Computed values

crystal & space group & theory & reflectance (450 nm) [%] & reflectance (550 nm) [%] & reflectance (633 nm) [%] & reflectance (650 nm) [%] \\
\hline
Eu$_4$LiB$_3$N$_6$ & No. 229 & r2SCAN meta-GGA & 10 & 10 & 15 & 16 \\
SnGaMg$_4$ & No. 12 & r2SCAN meta-GGA & 82 & 80 & 74 & 72 \\
GaNiTi & No. 189 & r2SCAN meta-GGA & 55 & 55 & 59 & 59 \\
In$_3$Ni$_2$Ca & No. 63 & r2SCAN meta-GGA & 52 & 50 & 52 & 52 \\
ScPdZn4 & F-43m & r2SCAN meta-GGA & 45 & 59 & 68 & 68 \\
Pt$_4$PdMg$_5$ & No. 123 & r2SCAN meta-GGA & 61 & 61 & 67 & 67 \\
FeTi$_2$B$_2$ & No. 65 & r2SCAN meta-GGA & 50 & 49 & 52 & 52 \\
GaTaSc & No. 129 & r2SCAN meta-GGA & 49 & 54 & 61 & 61 \\
GaZnTi$_4$N$_2$ & No. 187 & r2SCAN meta-GGA & 50 & 51 & 51 & 52 \\
AlNbAu$_2$ & No. 123 & r2SCAN meta-GGA & 57 & 50 & 48 & 47 \\
Ru$_2$MnAs & No. 225 & r2SCAN meta-GGA & 51 & 50 & 47 & 47 \\
ZnNiMn & No. 44 & r2SCAN meta-GGA & 51 & 43 & 45 & 46 \\
Ag$_5$PdLa$_6$ & No. 65 & r2SCAN meta-GGA & 47 & 51 & 47 & 50 \\
Ru$_3$Ta$_2$Hf & No. 123 & r2SCAN meta-GGA & 53 & 48 & 43 & 42 \\
Sn$_3$PdRh$_5$ & No. 193 & r2SCAN meta-GGA & 45 & 53 & 58 & 58 \\
Ir$_4$ScLa$_2$Sb$_3$ & No. 115 & r2SCAN meta-GGA & 46 & 44 & 41 & 41 \\